RPBE on rescaled r2SCAN geometries predicts that a freestanding nanowire (growth direction [100], diameter 0.95 nm) of PtAl (P2_13) (24 atoms per repeat, as Al12Pt12, 300 K, current along the wire) (remark: not checked against measurements; very sensitive to the Fermi level) has a ballistic conductance at E − E_F = -0.2 eV of 3.42 G₀, a ballistic conductance at E − E_F = -0.1 eV of 1.91 G₀, a ballistic conductance at E − E_F = +0.1 eV of 4.86 G₀ and a ballistic conductance at E − E_F = +0.2 eV of 3.25 G₀. PBEsol on rescaled r2SCAN geometries predicts that a freestanding nanowire (growth direction [111], diameter 0.44 nm) of RhAl (Pm-3m) (6 atoms per repeat, as Al3Rh3, 300 K, current along the wire) (remark: not checked against measurements; its moments gain little, and may vanish with more k-points) has a ballistic conductance of 2.05 G₀, a Sharvin conductance per unit area of 1.04 ×10¹⁵ S/m², a ballistic G/A as a fraction of the bulk value of 2.41, a CRTA conductivity divided by the bulk value at identical τ of 1.18 and a G↑/(G↑ + G↓) in the ballistic limit (↑ = majority spin) of 49 %. PBEsol + non-self-consistent spin-orbit coupling on rescaled r2SCAN geometries predicts that a free-standing 1.32 nm diameter [100] nanowire of Ta (Im-3m) (25 atoms per repeat, 300 K, current along the wire) (remark: not checked against measurements; functionals differ widely on its moments) has a ballistic conductance of 24.2 G₀, a Sharvin conductance per unit area of 1.39 ×10¹⁵ S/m², a ballistic G/A as a fraction of the bulk value of 0.747 and a CRTA conductivity divided by the bulk value at identical τ of 0.483. PBEsol on rescaled r2SCAN geometries predicts that a freestanding nanowire (growth direction [100], diameter 0.84 nm) of RhSi (P2_13) (20 atoms per repeat, as Rh10Si10, 300 K, current along the wire) (remark: not checked against measurements) has a ballistic conductance at E − E_F = -0.2 eV of 2.82 G₀, a ballistic conductance at E − E_F = -0.1 eV of 1.85 G₀, a ballistic conductance at E − E_F = +0.1 eV of 2.12 G₀ and a ballistic conductance at E − E_F = +0.2 eV of 2.76 G₀. PBEsol on rescaled r2SCAN geometries predicts that a free-standing 0.92 nm diameter [10-10] nanowire of MoP (P-6m2) (26 atoms per repeat, as Mo13P13, 300 K, current along the wire) (remark: not checked against measurements; functionals differ widely on its moments) has a ballistic conductance of 3.26 G₀, a Sharvin conductance per unit area of 0.383 ×10¹⁵ S/m², a ballistic G/A as a fraction of the bulk value of 0.617 and a CRTA conductivity divided by the bulk value at identical τ of 0.187.